Computed values

Li solute in ZrN (zirconium nitride) (Fm-3m) (rich limits set by the pure elements or spontaneous vacancies, ignoring other compounds) was studied in r²SCAN (remark: this method missed its lab check), where its equilibrium activation energy for diffusion by the Zr vacancy mechanism, relative to its most stable site (Zr-rich limit) equals 5.61 eV and its equilibrium Ea for Zr-vacancy-assisted diffusion from the ground-state site, N-rich equals 3.39 eV.